Simulation summary

Within r²SCAN+rVV10, Cs3PdCl5 (space group P4/mbm) is found to have an electron density-of-states effective mass of 18 m_e, a conduction band effective density of states N_c at 300 K of 2e+21 per cm³, an energy separation to the next conduction band of 0.00 eV, a hole mass of 12 m_e, a valence-band density-of-states effective mass of 16 m_e and a 300 K effective density of valence-band states N_V of 1.6e+21 per cm³.

Cs3NpCl6 (space group C2/m) was studied in r²SCAN+rVV10, where its electron density-of-states effective mass equals 16 m_e, its conduction band effective density of states N_c at 300 K equals 1.7e+21 per cm³, its separation between the lowest conduction band and the next one of the same spin equals 0.11 eV, its absolute energy difference between the majority- and minority-spin conduction band edges equals 0.66 eV, its valence-band density-of-states effective mass equals 16 m_e and its 300 K effective density of valence-band states N_V equals 1.6e+21 per cm³.

Within r²SCAN, VNpCdO6 (space group C2/c) is found to have an electron density-of-states effective mass of 1.7 m_e, a conduction band effective density of states N_c at 300 K of 5.8e+19 per cm³, a separation between the lowest conduction band and the next one of the same spin of 0.03 eV, a valence-band density-of-states effective mass of 25 m_e, a 300 K effective density of valence-band states N_V of 3.1e+21 per cm³ and an energy separation to the next valence band of the same spin of 0.00 eV.

tetragonal barium tungstate was studied in r²SCAN, where its electron density-of-states effective mass equals 4.5 m_e, its conduction band effective density of states N_c at 300 K equals 2.4e+20 per cm³, its energy separation to the next conduction band equals 0.00 eV, its hole mass equals 4.5 m_e, its valence-band density-of-states effective mass equals 9.3 m_e and its 300 K effective density of valence-band states N_V equals 7.1e+20 per cm³.

Within r²SCAN+rVV10, PbAgNa2Cl8 (space group P-1) is found to have an electron density-of-states effective mass of 16 m_e, a conduction band effective density of states N_c at 300 K of 1.6e+21 per cm³, a separation between the lowest conduction band and the next one of the same spin of 0.12 eV, a hole mass of 12 m_e, a valence-band density-of-states effective mass of 11 m_e and a 300 K effective density of valence-band states N_V of 8.7e+20 per cm³.

C7H10OS4Si (space group P-1) was studied in r²SCAN+rVV10, where its electron density-of-states effective mass equals 4.4 m_e, its conduction band effective density of states N_c at 300 K equals 2.3e+20 per cm³, its energy separation to the next conduction band equals 0.05 eV, its hole mass equals 4.4 m_e, its valence-band density-of-states effective mass equals 5.5 m_e and its 300 K effective density of valence-band states N_V equals 3.2e+20 per cm³.

Bi2Cu2HfO4S2 (space group I4/mmm) was studied in r²SCAN, where its electron density-of-states effective mass equals 0.31 m_e, its conduction band effective density of states N_c at 300 K equals 4.3e+18 per cm³, its energy separation to the next conduction band equals 0.82 eV, its hole mass equals 1.0 m_e, its valence-band density-of-states effective mass equals 3.0 m_e and its 300 K effective density of valence-band states N_V equals 1.3e+20 per cm³.

Within r²SCAN, Nb2Ni3Se8 (space group Pbam) is found to have an electron density-of-states effective mass of 0.68 m_e, a conduction band effective density of states N_c at 300 K of 1.4e+19 per cm³, an energy separation to the next conduction band of 0.08 eV, a hole mass of 1.6 m_e, a valence-band density-of-states effective mass of 3.4 m_e and a 300 K effective density of valence-band states N_V of 1.6e+20 per cm³.

Within r²SCAN+rVV10, InCuY2Te4 (space group Cmcm) is found to have an electron density-of-states effective mass of 1.1 m_e, a conduction band effective density of states N_c at 300 K of 2.8e+19 per cm³, an energy separation to the next conduction band of 0.00 eV, a hole mass of 0.56 m_e, a valence-band density-of-states effective mass of 0.62 m_e and a 300 K effective density of valence-band states N_V of 1.2e+19 per cm³.

Within r²SCAN+rVV10, CdCeNa2Se4 (space group P2/m) is found to have an electron density-of-states effective mass of 39 m_e, a conduction band effective density of states N_c at 300 K of 6.2e+21 per cm³, an energy separation to the next conduction band of 0.00 eV, a hole mass of 1.2 m_e, a valence-band density-of-states effective mass of 3.9 m_e and a 300 K effective density of valence-band states N_V of 1.9e+20 per cm³.

PuPmNa2Te4 (space group P2/m) was studied in r²SCAN+rVV10, where its electron density-of-states effective mass equals 10 m_e, its conduction band effective density of states N_c at 300 K equals 8.5e+20 per cm³, its separation between the lowest conduction band and the next one of the same spin equals 0.02 eV, its hole mass equals 0.59 m_e, its valence-band density-of-states effective mass equals 0.80 m_e and its 300 K effective density of valence-band states N_V equals 1.8e+19 per cm³.

Within r²SCAN+rVV10, CdYFrS3 (space group Cmcm) is found to have an electron density-of-states effective mass of 0.46 m_e, a conduction band effective density of states N_c at 300 K of 7.8e+18 per cm³, an energy separation to the next conduction band of 0.15 eV, a hole mass of 1.6 m_e, a valence-band density-of-states effective mass of 2.6 m_e and a 300 K effective density of valence-band states N_V of 1.1e+20 per cm³.